DFT results

GaIr3Sc2 (R-3m) by HSE (remark: doubtful: it includes the strain energy of another functional's geometry) -> ΔEf -0.9 eV per atom
Cs2SnCl4Br2 (I4/mmm) by r²SCAN -> ΔEf -1.7 eV per atom
AuRu2Ca3 (P4/mmm) by LDA (remark: doubtful: it includes the strain energy of another functional's geometry) -> ΔEf 0.1 eV per atom
Al5ScN6 (P3m1) by PET-OMAD-S (machine-learned potential) -> ΔEf -1.5 eV per atom